According to r2SCAN, the Y-Pd-Sn compound YPd5Sn (space group P4/mmm) has a mean Bader charge (Y) of 1.74 e, a mean Bader charge (Pd) of -0.50 e and a mean Bader charge (Sn) of 0.76 e.
At the r2SCAN level, the strontium zinc aluminum silicide Sr2Zn3Al4Si (space group P-4m2) shows a mean Bader charge (Sr) of 1.33 e, a mean Bader charge (Zn) of -1.25 e, a mean Bader charge (Al) of 0.71 e and a mean Bader charge (Si) of -1.78 e.
At the r2SCAN+rVV10 level, cubic Br6K2Pd shows a mean Bader charge (K) of 0.87 e, a mean Bader charge (Pd) of 0.71 e and a mean Bader charge (Br) of -0.41 e.
At the r2SCAN level, the potassium strontium zinc fluoride KSrZnF6 (space group Imma) shows a mean Bader charge (K) of 0.92 e, a mean Bader charge (Sr) of 1.73 e, a mean Bader charge (Zn) of 1.72 e and a mean Bader charge (F) of -0.73 e.